Calculated properties

| formula | space group | system | method | mean outward relaxation of the nearest neighbours around the defect [Å] | maximum host-atom displacement [Å] |
|---|---|---|---|---|---|
| ZrCu6Ga6 | C2/m | neutral vacancy on the Ga sublattice (VGa) (site 2 of 3), 26-atom cell | DFT-r2SCAN | -0.040 | 0.174 |
| In4N2PAs | P-42m | neutral vacancy on the In sublattice (VIn), 32-atom cell | DFT-r2SCAN | -0.173 | 0.864 |